Simulation summary

Calculations on CsGdZnSe3 in Cmcm (U: 5, valence: 3) with r2SCAN+U, with Gd³⁺ and U = 5 eV yield a position of the highest filled 4f level by r2SCAN+U of -7.3 eV and a position of the lowest empty 4f level by r2SCAN+U of 4.6 eV.
Calculations on Ce₂HfO₅ in Pnma, No. 62 (U: 5, valence: 3) with r2SCAN+U, with Ce³⁺ and U = 5 eV yield a position of the highest filled 4f level by r2SCAN+U of 0.6 eV and a position of the lowest empty 4f level by r2SCAN+U of 6.4 eV.
Calculations on RbErS₂ in R3̄m, No. 166 (U: 5, valence: 3) with r2SCAN+U, with Er³⁺ and U = 5 eV yield a position of the highest filled 4f level by r2SCAN+U of -5.2 eV and a position of the lowest empty 4f level by r2SCAN+U of 3.5 eV.
Calculations on Ca₂ErTaO₆ in Pc, No. 7 (U: 5, valence: 3) with r2SCAN+U, with Er³⁺ and U = 5 eV yield a position of the highest filled 4f level by r2SCAN+U of -2.8 eV and a position of the lowest empty 4f level by r2SCAN+U of 5.6 eV.
With r2SCAN+U, with Sm³⁺ and U = 8 eV, we obtain for Sm3Au3Sb4 in I-43d (U: 8, valence: 3) a position of the highest filled 4f level by r2SCAN+U of -8.1 eV and a position of the lowest empty 4f level by r2SCAN+U of 1.0 eV.
Calculations on CsTbTeCl₂ in Pnma, No. 62 (U: 5, valence: 3) with r2SCAN+U, with Tb³⁺ and U = 5 eV yield a position of the highest filled 4f level by r2SCAN+U of -3.4 eV and a position of the lowest empty 4f level by r2SCAN+U of 2.8 eV.
With r2SCAN+U, with Gd³⁺ and U = 5 eV, we obtain for SrGdCuSe₃ in Pnma, No. 62 (U: 5, valence: 3) a position of the highest filled 4f level by r2SCAN+U of -7.9 eV and a position of the lowest empty 4f level by r2SCAN+U of 3.9 eV.
Calculations on Ca₂DyTaO₆ in Pc, No. 7 (U: 5, valence: 3) with r2SCAN+U, with Dy³⁺ and U = 5 eV yield a position of the highest filled 4f level by r2SCAN+U of -1.4 eV and a position of the lowest empty 4f level by r2SCAN+U of 4.8 eV.